Q: What does DFT (PBE) give for Pd?
A: The cell length a is 3.940 Å, the ρ_calc is 11.56 g/cm³, the mean nearest-neighbour (NN) spacing is 2.786 Å and the average nearest-neighbor distance around Pd (CN = 12) is 2.786 Å.
Measurements on it find a = 3.89 Å (fcc) and a density of 12 g/cm³ (at STP).

Q: What does HSE06@PBE give for rhombohedral ordered Na0.5Li0.5NbO3 (No. 146)?
A: The calculated energy band gap is 6.03 eV.

Task: estimate the r2SCAN meta-GGA result for the (100) orthorhombic ordered CdSe0.5Te0.5 surface (No. 31) (8.9 Å thick).
Answer: ionisation energy 5.86 eV

Q: What does PBE+D3(BJ) give for orthorhombic SiGeCO2 (No. 20) (remark: doubtful)?
A: The hole effective mass (harmonic mean over directions) is 1.029 mₑ.

Task: estimate the PET-OMat-S (machine-learned potential) result for a 2D slab of ordered TaSe1.5S0.5.
Answer: heat of formation -0.88 eV/atom

Q: What does DFT (PBE) give for AlSb (remark: doubtful)?
A: The ⟨ε∞⟩ is 12.07 and the mean long-wavelength refractive index is 3.474.
As measured, it has an electronic permittivity of 10.2 (optical dielectric constant) and a refractive index of 3.2 (cubic, at 5000 nm).

Task: estimate the DFT-LDA result for CdZn5O6 (P3m1).
Answer: cell length a 3.223 Å and c 15.92 Å

Q: What does r2SCAN meta-GGA give for cubic CoIr3 (No. 221)?
A: The volume per atom is 13.4 Å³ per atom.

Q: What does DFT (PBEsol) give for orthorhombic WTiO4 (No. 30)?
A: The cell length a is 4.937 Å, the b-axis lattice constant is 4.611 Å and the c is 5.619 Å.

Q: What does DFT (PBE) give for an As-for-Se substitution in trigonal MgZn2S2Se (No. 156) (ε_biaxial = +1.5%, strain plane (0001) in the ordered-cell basis, doping level 1/4)?
A: The cell length a is 4.040 Å, the c is 9.705 Å, the average nearest-neighbor distance at the 4-coordinate dopant site is 2.462 Å and the relative variation of the volume per atom is 0.620 %.

Q: What does DFT (PBE) give for the (100) tetragonal ordered MgS0.6Te0.4 surface (No. 119) (8.6 Å thick)?
A: The ionisation energy is 5.43 eV.

Q: What does PBE+D3(BJ) give for a 2D slab of monoclinic ordered Hf0.5Zr0.5Se2 (No. 12) (number of layers: 2)?
A: The mean nearest-neighbour (NN) spacing is 2.673 Å, the vertical distance between the top and bottom atoms is 9.267 Å and the average interlayer spacing is 6.080 Å.

Q: What does rev-vdW-DF2 give for a 2D slab of SnPtSe2S2?
A: The electron affinity is 4.90 eV.

Task: estimate the r2SCAN meta-GGA result for a neutral C interstitial in Al (Fm-3m) (36-atom cell, from the pure elements) (remark: doubtful).
Answer: formation enthalpy 1.33 eV

Q: What does SevenNet-0+D3(BJ) (machine-learned potential) give for a 2D slab of trigonal Cd2In2O5 (No. 164) (number of layers: 2)?
A: The cleavage energy Ecl is 0.39 J/m^2.

Task: estimate the r2SCAN meta-GGA result for the (11-20) hexagonal ordered Sn0.5Ge0.5 surface (No. 186) (film thickness: 6.5 Å, termination: H).
Answer: ionisation energy 5.11 eV

Q: What does mBJ give for monoclinic ordered In0.25Ga0.5Al0.25Sb0.75As0.25 (No. 8)?
A: The calculated energy band gap is 0.00 eV.

Task: estimate the DFT-LDA result for a Cl-for-Se substitution (site 1 of 2) in trigonal ordered AlTe0.25Se0.5S0.25 (No. 156) (substitution level 1/8) (remark: doubtful: it includes the strain energy of another functional's geometry).
Answer: substitution energy 0.39 eV

Q: What does DFT (PBE) give for the (100) surface of rutile TiO2 (P42/mnm) (11.6 Å film)?
A: The surface energy per unit area is 0.63 J/m^2.
In the lab, TiO2 (rutile, P42/mnm) shows a mean surface energy of 2.2 J/m² (surface enthalpy).

Q: What does DFT (PBEsol) give for the (110) surface of beta-HgS (F-43m) (10.4 Å film)?
A: The ionisation energy is 5.51 eV.
As measured, HgS (phase not stated) has an ionisation energy of 5.9 eV (photoelectric threshold).

Task: estimate the revPBE result for SrPbTiSnO6 (F-43m).
Answer: heat of formation -2.22 eV/atom

Q: What does DFT (PBE) give for the (101) tetragonal Zr2Ni surface (No. 140) (8.0 Å thick) (remark: doubtful: it includes the strain energy of another functional's geometry)?
A: The surface energy per unit area is 1.92 J/m^2.

Q: What does DFT (PBE) give for Al substituting for Ge in antifluorite Mg2Ge (Fm-3m) (1 in 8) (remark: doubtful)?
A: The net spin magnetisation per cell is 0.396 Bohr magnetons and the maximum atom-resolved spin moment is 0.072 Bohr magnetons.

Task: estimate the rev-vdW-DF2 result for monoclinic ordered MoS1.5Te0.5 (No. 8).
Answer: hole effective mass (harmonic mean over directions) 0.958 mₑ